{"compound": "Y3Cu4Si2", "space_group": "C2/m", "system": "(001) surface, 15.3 Å film", "method": "DFT-HSE06", "remark": "doubtful: it includes the strain energy of another functional's geometry", "E_surf [J/m^2]": 1.18}
{"compound": "Pb3Sn2Se2Te3", "space_group": "C2/m", "system": "(110) face, 8.3 Å thick film", "method": "DFT-r2SCAN", "E_surf [J/m^2]": 0.32}
{"compound": "Sr4RhPt", "space_group": "C2/c", "system": "(001) face, 8.3 Å thick film", "method": "DFT-r2SCAN", "E_surf [J/m^2]": 0.67}
{"compound": "MgInVCl6", "space_group": "P312", "system": "(11-20) face, 12.6 Å thick film", "method": "PET-OMat-S (machine-learned potential)", "E_surf [J/m^2]": 0.13}